Simulation summary

With r²SCAN, we obtain for the (100) surface of ScMg5In2 (Amm2) (ending in ScMg2In over Mg3In) a work function of 3.73 eV.

With r²SCAN, we obtain for a neutral Be monovacancy in BeGeP2 (I-42d) (Be-rich conditions) a formation energy of 3.69 eV.